DFT results

Crystal  Theory  Remark  Result
substitutional H on an O site in amorphous indium magnesium oxide (In/Mg = 5/1)  DD-PBE0  a learned potential made the glass; not checked against measurements; only 6 of 12 sites gave a value; leaves out sites that trap nothing; some of its traps are shallow in r2SCAN, and may ionise in a larger cell  SD of the (+1/-1) CTL over sites 0.34 eV; site-to-site variation (standard deviation) of the +1/-1 level, after any energetically favourable hop at each charge 0.39 eV
an O vacancy in amorphous In-Ga-Mg oxide (In:Ga:Mg = 1:1:1)  DD-PBE0  a learned potential made the glass; not checked against measurements; at some sites another trap is over 1 eV lower  SD of the (+2/0) CTL over sites 0.33 eV; site-to-site variation (standard deviation) of the +2/0 level, after any energetically favourable hop at each charge 0.26 eV; std. dev. over sites of the (+2/0) charge-state transition level, both charges at a fixed site 0.38 eV